C2HgN2 (space group I-42d), at 1.5 GPa by PET-OMAD-S+D3(BJ) (machine-learned potential) → lowest optical-branch frequency at the BZ center (negative for an imaginary mode) 36.75 cm-1
AlBiSe (space group P21/m), -2.4% uniaxial strain along [010] by r2SCAN+D3(BJ) → lowest optical-branch frequency at the BZ center (negative for an imaginary mode) 49.54 cm-1
cubic zinc dioxide by r2SCAN+D4 → lowest optical-branch frequency at the BZ center (negative for an imaginary mode) 132.1 cm-1, one-third of the trace of the high-frequency dielectric tensor 3.791, n_avg (long-wavelength limit, mean over directions) 1.947, linear birefringence (e-ray index minus o-ray index) 0.000
ordered Ge0.625Si0.375 (space group Cm) by DFT-r2SCAN → lowest optical-branch frequency at the BZ center (negative for an imaginary mode) 75.52 cm-1